Simulation summary

We ran r²SCAN on Rh3Ge7 (space group Im-3m, no. 229) and found that its net magnetic moment μ is 0.00 μB/atom. We ran r²SCAN+U on MoV2O4 (space group P4122, no. 91) and found that its ΔH_f is -2.17 eV/atom.